Ca2NbN3 [Cmc21] was studied in r2SCAN with spin-orbit coupling, where its VBM spin splitting (r2SCAN) equals 6 meV, its r2SCAN spin splitting at the conduction band minimum equals 0.000 meV, its Rashba parameter at the conduction band minimum (r2SCAN) equals 0.01 eV Å and its valley splitting Δ_v of the valence band edge at the r²SCAN level equals 6 meV.